{"formula": "ordered W0.5Mo0.5Se2", "sg": "P-6m2, #187", "xc": "r2SCAN", "remark": "doubtful: it includes the strain energy of another functional's geometry", "E_form [eV/atom]": -0.68}
{"formula": "NbCrGe", "sg": "P3m1, #156", "xc": "SevenNet-l3i5 (machine-learned potential)", "remark": "doubtful: it relaxed to a cell whose proportions differ from the given one's by over 8%", "E_form [eV/atom]": 0.13}
{"formula": "TaV3Si3Ge", "sg": "Pm", "xc": "rSCAN", "remark": "doubtful: it includes the strain energy of another functional's geometry", "E_form [eV/atom]": -0.25}
{"formula": "LiGd2RuO6", "sg": "P21/c, #14", "xc": "PBE+U", "E_form [eV/atom]": -2.85}
{"formula": "ordered Sn0.25Ge0.375Si0.375", "sg": "Cm, #8", "xc": "PET-MAD-S 1.6 (machine-learned potential)", "E_form [eV/atom]": 0.08}
{"formula": "Pb5SSe4", "sg": "R-3m", "xc": "PBE", "E_form [eV/atom]": -0.57}
{"formula": "Cd3P2", "sg": "P-3m1, #164", "xc": "PBEsol+D3(BJ)", "remark": "doubtful: it includes the strain energy of another functional's geometry", "E_form [eV/atom]": 0.09, "measured": "Cd3P2 (P42/nmc): formation enthalpy -100.9 kJ/mol (298 K)"}
{"formula": "B2Al3P4As", "sg": "R3m, #160", "xc": "LAK", "remark": "doubtful: it includes the strain energy of another functional's geometry", "E_form [eV/atom]": -0.28}
{"formula": "ScFeBC", "sg": "P4mm, #99", "xc": "r2SCAN", "remark": "doubtful: it includes the strain energy of another functional's geometry", "E_form [eV/atom]": -0.22}
{"formula": "VS2", "sg": "P-3m1, #164", "xc": "rev-vdW-DF2", "remark": "doubtful: it includes the strain energy of another functional's geometry", "E_form [eV/atom]": -1.03}
{"formula": "HgMgSeTe", "sg": "R3m, #160", "xc": "SevenNet-l3i5+D3(BJ) (machine-learned potential)", "E_form [eV/atom]": -0.52}
{"formula": "Ge2SnC3", "sg": "P3m1, #156", "xc": "PBEsol", "E_form [eV/atom]": 0.66}
{"formula": "Hf2RhGa", "sg": "Pmmm, #47", "xc": "PBE", "remark": "doubtful: it includes the strain energy of another functional's geometry", "E_form [eV/atom]": -0.55}
{"formula": "W2VGeSi5", "sg": "Cm, #8", "xc": "MACE-MPA-0 (machine-learned potential)", "E_form [eV/atom]": -0.31}
{"formula": "ordered Sn0.4Si0.6", "sg": "Cm, #8", "xc": "PET-MAD-S 1.6 (machine-learned potential)", "E_form [eV/atom]": 0.14}
{"formula": "CdHgZn2S4", "sg": "P3m1, #156", "xc": "r2SCAN", "E_form [eV/atom]": -0.70}
{"formula": "TiMoGe", "sg": "P-62m", "xc": "PBEsol", "E_form [eV/atom]": -0.46}
{"formula": "Ni3Ag3In2", "sg": "Pm, #6", "xc": "r2SCAN", "remark": "doubtful: it includes the strain energy of another functional's geometry", "E_form [eV/atom]": 0.07}
{"formula": "Ca2HfZrO6", "sg": "P4/mmm", "xc": "r2SCAN", "E_form [eV/atom]": -3.44}
{"formula": "Fe2CoNi", "sg": "Pmm2, #25", "xc": "r²SCAN+rVV10", "remark": "doubtful: it includes the strain energy of another functional's geometry", "E_form [eV/atom]": -0.02}
{"formula": "Mn3Fe3Zr2N2", "sg": "P-4m2, #115", "xc": "MACE-MPA-0 (machine-learned potential)", "E_form [eV/atom]": -0.32}
{"formula": "W2Mo2Se3Te5", "sg": "P3m1, #156", "xc": "r2SCAN", "remark": "doubtful: it includes the strain energy of another functional's geometry", "E_form [eV/atom]": -0.34}
{"formula": "Y3In4N7", "sg": "C2/m, #12", "xc": "PW91", "remark": "doubtful: it includes the strain energy of another functional's geometry", "E_form [eV/atom]": -0.59}
{"formula": "CdHg4SSe4", "sg": "Imm2, #44", "xc": "PBE", "E_form [eV/atom]": -0.28}
{"formula": "Na3W4O12", "sg": "Im-3m, #229", "xc": "PBEsol", "E_form [eV/atom]": -2.22}
{"formula": "Ga5ScN6", "sg": "R3, #146", "xc": "r2SCAN", "E_form [eV/atom]": -0.83}
{"formula": "TiWO5", "sg": "I4mm, #107", "xc": "r2SCAN", "E_form [eV/atom]": -2.57}
{"formula": "MoW3", "sg": "Ama2", "xc": "PET-MAD-S 1.6 (machine-learned potential)", "E_form [eV/atom]": 0.11}
{"formula": "CdGeO3", "sg": "R-3c, #167", "xc": "WC", "remark": "doubtful: it includes the strain energy of another functional's geometry", "E_form [eV/atom]": -1.43}
{"formula": "ZrWN2", "sg": "P-3m1, #164", "xc": "PBEsol", "E_form [eV/atom]": -0.98}
{"formula": "Ta3WO8", "sg": "Cmmm, #65", "xc": "WC", "remark": "doubtful: it includes the strain energy of another functional's geometry", "E_form [eV/atom]": -2.45}
{"formula": "BaSnO2S", "sg": "P4/mmm, #123", "xc": "PBE", "E_form [eV/atom]": -1.59}